Simulation summary

## Cu (Fm-3m, no. 225), decohesion at a (100) layer of interstitial hydrogen atoms, H coverage 3.92 atoms nm⁻² or 1 per 4 primitive 1×1 cells, no net cell charge, cleavage through a 1.79 Å interlayer gap
RPBE on rescaled r²SCAN geometries results
E_seg per H atom (bulk → relaxed cleavage surface, negative values weaken cohesion): -0.55 eV
relative shift of the relaxed separation work from the pure-crystal value: -13.1 %

## HfO2 (P21/c, no. 14), decohesion at a (-111) layer of interstitial hydrogen atoms, monoclinic baddeleyite setting a < b < c with β = 100°, coverage 4.57 H nm⁻² = 2 per 1×1 in-plane cell, no net charge, cut through a 0.67 Å interplanar gap, both surfaces O-terminated
HSE06 on r²SCAN geometries results
remark: not checked against measurements
E_seg per H atom (bulk → relaxed cleavage surface, negative values weaken cohesion): -0.94 eV
relative shift of the relaxed separation work from the pure-crystal value: -29.8 %
relaxed W_sep (total for the two surfaces): 1.616 J/m²